Simulation summary

half-Heusler ZrIrAs was studied in r2SCAN+rVV10, where its density ρ equals 10.45 g/cc, its energy above the convex hull of competing phases equals -18 meV/atom and its cohesive energy Ec equals 6.59 eV/atom.
Within r2SCAN+rVV10, tetragonal K4AgCl5 (I4) is found to have a density ρ of 2.60 g/cc and an energy above the convex hull of competing phases of 28 meV/atom.
Within r²SCAN, orthorhombic SrCd3O4 (Cmmm) is found to have a density ρ of 7.28 g/cc, an energy above the convex hull of competing phases of 22 meV/atom and a cohesive energy Ec of 3.71 eV/atom.
orthorhombic BiSCl (Pnma) was studied in r²SCAN, where its density ρ equals 5.46 g/cc, its energy above the convex hull of competing phases equals -34 meV/atom and its cohesive energy Ec equals 2.94 eV/atom. Experiment gives it a density of 6.04 g/cm³ (298 K, X-ray).
ZnCr2Se4 (Fd-3m) was studied in r2SCAN+rVV10, where its density ρ equals 5.58 g/cc, its energy above the convex hull of competing phases equals -31 meV/atom and its cohesive energy Ec equals 3.72 eV/atom. Experimentally, it has a density of 5.55 g/cm³ (spinel, X-ray).
orthorhombic GaAlO3 (Pnma) was studied in r²SCAN, where its density ρ equals 5.46 g/cc and its cohesive energy Ec equals 5.58 eV/atom.
hexagonal InGaSeS (P6_3mc) was studied in rev-vdW-DF2, where its density ρ equals 4.74 g/cc and its energy above the convex hull of competing phases equals 36 meV/atom.
YHf2H6 (I4/mmm) was studied in r²SCAN, where its density ρ equals 8.77 g/cc, its energy above the convex hull of competing phases equals 3 meV/atom, its cohesive energy Ec equals 4.05 eV/atom and its D(EF) equals 0.16 per eV per atom.